Computed values

When a C atom (in C2HO3Ru; bonded to O and Ru; one of 2 alike) of the adsorbed product of the step O-Ru(C5H5)(CO)2* + H2O → O-Ru(OH)(CO)2* + CpH (earlier: RuCpEt(CO)2 binds at O-H and loses Et as C2H6) on α-cristobalite SiO₂(101) with 4.9 Q³ silanols/nm² (coverage 0.61 per nm²) is calculated with r2SCAN on r2SCAN+rVV10 geometries (remark: the product may have lower forms), the Bader charge of C (ground state) is 1.06 e and the range of the initial-state C 1s shifts over the like atoms (highest less lowest) is 0.28 eV.